First-principles data

When Ca on Zr's site next to Si on Zr's site in monoclinic ZrO2 (space group P21/c) (charge -1, spin 1/2, about C1 symmetry, nucleus: Zr with 7 O at 2.07 to 2.28 Å, 2.18 Å from the atom with the most spin) is calculated with DD-PBE0 on HSE06 geometries (remark: this charge is never the stable one; the isotropic part is numerically unsure by about 3 MHz; the isotropic part lacks core polarization), the ⁹¹Zr isotropic hyperfine coupling constant is 4.22 MHz.